First-principles data

DFT (r2SCAN) gives the (10-11) surface of trigonal RbTl2I3 (P-3m1, No. 164) an ionization energy of 5.75 eV. DFT (r2SCAN) gives the (311) surface of cubic Ba2GaSbO6 (Fm-3m, No. 225) an ionization energy of 4.74 eV.